Crystal; System; Theory; Remark; Segregation energy from the same sort of site in bulk CuAl2 (negative if bound) (most stable site) [eV]
Ru substituting for Al at the (101)[010] symmetric tilt grain boundary in θ-CuAl2; 1.08 solute atoms per nm²; PBEsol; "not checked against measurements; a lower structure of the clean boundary exists"; -0.56